Calculated properties

PBE+D3(BJ) run on ordered Cd0.5Hg0.5S0.5Se0.5 [P3m1] (remark: doubtful: it includes the strain energy of another functional's geometry) finished: ΔH_f = -0.44 eV per atom
PBE+U run on HfGeO4 [Cmmm] (remark: without LO-TO splitting) finished: top zone-centre optical mode = 770 cm-1
DFT-HSE06 run on H2CoO2 [P-3m1] finished: highest spin magnetic moment among all atomic sites = 2.742 μ_B
DFT-PBEsol run on NbRuN2 [P-6], external pressure of 1.5 GPa finished: cell parameter a = 5.105 Å, lattice parameter c = 5.702 Å, ρ = 8.592 g cm⁻³, ⟨d_NN⟩ = 2.010 Å, minimum first-shell distance around Nb = 2.126 Å, largest Nb–ligand distance in the first coordination shell = 2.151 Å
DFT-PBE run on FeCo2NiB4 [Pm], at 4 GPa finished: volume = 7.7 Å³ per atom
DFT-PBEsol run on Zr2TiNbC2Si2 [Pmm2], biaxially strained by +0.8% in the (010) plane finished: volume = 15.2 Å³ per atom
MACE-MPA-0 (machine-learned potential) run on Mg7Mn [Fm-3m], cell parameters taken from Mg7Ti finished: B_0 = 39 GPa
DFT (LDA) run on AlSe, sheet, uniaxially strained by -0.75% along a shortest lattice vector finished: electron effective mass m* = 0.35 m_0
DFT-PBEsol run on wurtzite CdS [P63mc] finished: ρ = 4.833 g cm⁻³, ⟨d_NN⟩ = 2.525 Å, cell parameter a = 4.130 Å, lattice parameter c = 6.721 Å, S-site bond length averaged over the 4 nearest neighbours = 2.526 Å [experimental value: density 4.82 g/cm³ (hexagonal, 298 K), a = 4.137 Å (hexagonal)]
DFT-r2SCAN run on wurtzite AlN [P63mc], +1% uniaxial strain along [0001] finished: calculated E_g^dir = 4.913 eV [experimental value: unstrained AlN (wurtzite, P63mc): band gap 6.28 eV (300 K)]
DFT-PBEsol run on CoPtNi [P3m1] finished: ΔH_f = 0.01 eV per atom
DFT-PBEsol run on NiAg2In [P3m1], external pressure of 2 GPa finished: mean density of states in a window of roughly ±0.2 eV centred on E_F = 0.526 states/eV per atom, mean Fermi speed = 5.506 10⁵ m/s